Simulation summary

Task: estimate the HSE06 result for interstitial Ta in beta-Si3N4 (P63/m) (charge +3, spin 1, about S6 symmetry, nucleus: Si with 4 N at 1.71 to 1.80 Å, 3.48 Å from the atom with the most spin, mean of 6 alike) (remark: the isotropic part lacks core polarization).
Answer: isotropic hyperfine constant a(²⁹Si) -7.93 MHz and anisotropic ²⁹Si hyperfine constant b (A∥ = a + 2b) -0.62 MHz

Task: estimate the DD-PBE0 on HSE06 geometries result for the complex formed by oxygen-site nitrogen and silicon-site tin in alpha-quartz silica (No. 154) (charge 0, spin 1/2, about C1 symmetry, nucleus: Si with 3 O at 1.60 to 1.62 Å and 1 N at 1.71 Å, 1.71 Å from the atom with the most spin) (remark: the isotropic part lacks core polarization).
Answer: isotropic hyperfine constant a(²⁹Si) 40.9 MHz and anisotropic ²⁹Si hyperfine constant b (A∥ = a + 2b) 0.68 MHz

Q: What does DD-PBE0 on HSE06 geometries give for the complex formed by silicon-site aluminum and a carbon-site vacancy in 4H-silicon carbide (4H polytype, charge 0, spin 1/2, on the hexagonal site of C and the quasi-cubic site of Si, about Cs symmetry, nucleus: Si with 3 C at 1.87 to 1.90 Å, 3.22 Å from the atom with the most spin, mean of 2 alike) (remark: the isotropic part lacks core polarization)?
A: The isotropic hyperfine constant a(²⁹Si) is -65.7 MHz and the anisotropic ²⁹Si hyperfine constant b (A∥ = a + 2b) is -9.92 MHz.

Task: estimate the PBEsol on HSE06 geometries result for interstitial vanadium in Si (silicon) (charge +1, spin 2, about D2d symmetry, nucleus: Si with 4 Si at 2.35 to 2.42 Å and 1 V at 2.75 Å, 2.75 Å from the atom with the most spin, mean of 2 alike) (remark: the ground state is unsure; not a gapped ground state in this method; the isotropic part lacks core polarization).
Answer: isotropic hyperfine constant a(²⁹Si) 0.72 MHz and anisotropic ²⁹Si hyperfine constant b (A∥ = a + 2b) -2.32 MHz